Calculated properties

crystal  space group  case  theory  remark  result
Ti2TaMn  P4/mmm  Mo substituting for Ti, 1 in 16  r2SCAN+SOC  -  density of states within about 0.4 eV of the Fermi level 0.893 states/eV per atom
Sn2HfS2Te3Se  P1  -  r2SCAN+D3(BJ)  doubtful: it relaxed to a cell whose proportions differ from the given one's by over 8%  density of states within about 0.4 eV of the Fermi level 0.257 states/eV per atom; shear modulus (Hill average) 11.59 GPa; Young's modulus (Hill average) 29.90 GPa; highest zone-centre vibration of the computed cell 294.8 cm⁻¹; Poisson's ratio (Hill average) 0.289
In3Pt2RhMg3  P31m  neutral Mg-on-In antisite defect (Mg_In), 54 atoms per supercell  PBEsol  -  density of states within about 0.4 eV of the Fermi level 0.426 states/eV per atom
MgPt2Ga  I4/mmm  neutral Ga vacancy, 32-atom cell  HSE06  -  density of states within about 0.4 eV of the Fermi level 0.181 states/eV per atom